Simulation summary

When monoclinic SnTiS4 (space group P2/m, no. 10) is calculated with rVV10, the near-Fermi-level density of states (DOS, window half-width ≈ 0.2 eV) is 0.186 states/eV per atom.
We ran GGA-PBEsol on hexagonal GaTaP (space group P-62m, no. 189) (+1% uniaxial strain along [0001]) and found that its near-Fermi-level density of states (DOS, window half-width ≈ 0.2 eV) is 0.474 states/eV per atom, its strain energy Es is 0.491 meV/atom and its axial stress under uniaxial loading (tensile positive) is 1.160 GPa.
We ran GGA-PBE on a two-dimensional crystal of PtMoS4 and found that its near-Fermi-level density of states (DOS, window half-width ≈ 0.2 eV) is 0.790 states/eV per atom.
We ran SCAN on hexagonal B2NAs (space group P-6m2, no. 187) (on the lattice of B2NP) and found that its near-Fermi-level density of states (DOS, window half-width ≈ 0.2 eV) is 0.003 states/eV per atom.
When monoclinic MoTiS2Se2 (space group Pm, no. 6) (on the lattice of WMoS2Se2) is calculated with PBE+D3(BJ), the near-Fermi-level density of states (DOS, window half-width ≈ 0.2 eV) is 0.638 states/eV per atom.
When bcc Sn (space group Im-3m, no. 229) is calculated with GGA-PBE, the near-Fermi-level density of states (DOS, window half-width ≈ 0.2 eV) is 0.600 states/eV per atom, the average Fermi velocity is 14.30 10⁵ m/s, the direction-averaged Drude plasma frequency is 11.08 eV, the ⟨ρλ⟩ (orientational average) is 5.993 10⁻¹⁶ Ω m² and the total energy relative to the beta-tin structure is 26.01 meV/atom.
We ran AM05 on tetragonal RbCs (space group P4/mmm, no. 123) (-3.6% biaxial strain in the (001) plane) and found that its near-Fermi-level density of states (DOS, window half-width ≈ 0.2 eV) is 1.002 states/eV per atom and its average Fermi velocity is 4.797 10⁵ m/s.
We ran GGA-PBEsol on orthorhombic RbB3C5 (space group Amm2, no. 38) and found that its near-Fermi-level density of states (DOS, window half-width ≈ 0.2 eV) is 0.183 states/eV per atom.
When tetragonal ReWO6 (space group P4/mmm, no. 123) (+1% uniaxial strain along [001]) is calculated with AM05, the near-Fermi-level density of states (DOS, window half-width ≈ 0.2 eV) is 0.164 states/eV per atom, the strain energy Es is 2.747 meV/atom and the axial stress under uniaxial loading (tensile positive) is 6.389 GPa.
We ran r²SCAN on Ti4VN5 (space group R-3m) (+1.5% biaxial strain in the (11-20) plane) and found that its near-Fermi-level density of states (DOS, window half-width ≈ 0.2 eV) is 0.472 states/eV per atom, its strain energy Es is 7.475 meV/atom and its mean in-plane stress (negative in compression) is 8.912 GPa.
We ran GGA-PBEsol on rhombohedral Bi3Sb2Te5 (space group R-3m, no. 166) (at 6 GPa) and found that its near-Fermi-level density of states (DOS, window half-width ≈ 0.2 eV) is 0.523 states/eV per atom.
When MoCu (space group P4/nmm) (on the lattice of TiCu) is calculated with AM05, the near-Fermi-level density of states (DOS, window half-width ≈ 0.2 eV) is 0.663 states/eV per atom and the average Fermi velocity is 3.528 10⁵ m/s.